According to LDA, breithauptite (NiSb) has a mean density of states in a window of roughly ±0.4 eV centred on EF of 0.608 states/eV per atom.
At the PBE level, TiTaAl6 (space group Cmmm) shows a mean density of states in a window of roughly ±0.4 eV centred on EF of 0.306 states/eV per atom.
At the r2SCAN level, a neutral missing N atom (v_N) (site 1 of 3) in trigonal Zr6CN5 (space group P-3m1) (36-atom supercell) shows a mean density of states in a window of roughly ±0.4 eV centred on EF of 0.283 states/eV per atom.
At the PBE level, Ni substituting for Zn in BaCuZnAs2 (space group I-4m2) (20% Ni) shows a mean density of states in a window of roughly ±0.4 eV centred on EF of 0.412 states/eV per atom.
According to r2SCAN+rVV10, Hf substituting for Zr (Hf_Zr) (site 2 of 3) in trigonal Sn6GaAlZr10 (space group P-31m) (10% Hf doping) has a mean density of states in a window of roughly ±0.4 eV centred on EF of 0.565 states/eV per atom.
At the LDA level, trigonal MoTiS2Se2 (space group P3m1) shows a mean density of states in a window of roughly ±0.4 eV centred on EF of 0.260 states/eV per atom.
According to LDA, In substituting for Li (In_Li) (next to 4 Ag and 4 Li) in rhombohedral BiPbAg2Li4 (space group R3m) (1 out of 16) has a mean density of states in a window of roughly ±0.4 eV centred on EF of 0.192 states/eV per atom.
According to PBEsol, tetragonal Ir2ThSi2 (space group P4/nmm) has a mean density of states in a window of roughly ±0.4 eV centred on EF of 0.513 states/eV per atom.
According to vdW-DF2, cubic Ni16Mn6Ge7 (space group Fm-3m) has a mean density of states in a window of roughly ±0.4 eV centred on EF of 0.626 states/eV per atom and a largest atomic spin magnetic moment of 3.660 Bohr magnetons.
According to PBE, Cu substituting for Co (Cu_Co) in cubic CoP3 (space group Im-3) (1 out of 8) has a mean density of states in a window of roughly ±0.4 eV centred on EF of 0.208 states/eV per atom.
According to r2SCAN, Ga substituting for Si (Ga_Si) (site 5 of 7) in trigonal Sn2Ge3Si7 (space group P3m1) (1 out of 21) has a mean density of states in a window of roughly ±0.4 eV centred on EF of 0.076 states/eV per atom.
According to PBE, rhombohedral TaTiSi2 (space group R-3m) has a mean density of states in a window of roughly ±0.4 eV centred on EF of 0.568 states/eV per atom.
According to PBE, a neutral missing Pt atom (v_Pt) (next to 6 Te) in mitrofanovite Pt3Te4 (28-atom supercell) has a mean density of states in a window of roughly ±0.4 eV centred on EF of 0.481 states/eV per atom.
According to PBE, monoclinic CoMnSb4 (space group P2/m) has a mean density of states in a window of roughly ±0.4 eV centred on EF of 0.540 states/eV per atom, a spin polarization around the Fermi energy of -32.50 % and a largest atomic spin magnetic moment of 2.385 Bohr magnetons.
At the r2SCAN level, a neutral Pt interstitial (Pt_i) in tetragonal PtBaSi3 (space group I4mm) (25-atom supercell) shows a mean density of states in a window of roughly ±0.4 eV centred on EF of 0.296 states/eV per atom.
At the SCAN level, Bi substituting for Si in TiSi (space group Cmmm) (1 in 16) shows a mean density of states in a window of roughly ±0.4 eV centred on EF of 0.579 states/eV per atom.
According to PBE, rhombohedral Al4NiCoRu2 (space group R-3m) (remark: doubtful) has a mean density of states in a window of roughly ±0.4 eV centred on EF of 0.238 states/eV per atom.
According to RPBE, MnTiP2 (space group P-3m1) has a mean density of states in a window of roughly ±0.4 eV centred on EF of 0.692 states/eV per atom, a spin polarization around the Fermi energy of -12.67 % and a largest atomic spin magnetic moment of 2.393 Bohr magnetons.
According to WC, a sheet of HfSeTe has a mean density of states in a window of roughly ±0.4 eV centred on EF of 0.210 states/eV per atom.
According to PBE, rhombohedral Sn2NaAs2 (space group R-3m) has a mean density of states in a window of roughly ±0.4 eV centred on EF of 0.284 states/eV per atom.
According to LAK, monoclinic Si7C3 (space group Cm) has a mean density of states in a window of roughly ±0.4 eV centred on EF of 0.177 states/eV per atom.
According to SCAN, Co2Ni3Si10 (space group Immm) has a mean density of states in a window of roughly ±0.4 eV centred on EF of 0.150 states/eV per atom.
According to rSCAN, monoclinic CuNi4Co (space group Cm) has a mean density of states in a window of roughly ±0.4 eV centred on EF of 1.157 states/eV per atom, a spin polarization around the Fermi energy of -73.96 % and a largest atomic spin magnetic moment of 2.001 Bohr magnetons.
At the PBEsol level, cubic LaMg4Ba (space group F-43m) shows a mean density of states in a window of roughly ±0.4 eV centred on EF of 0.934 states/eV per atom.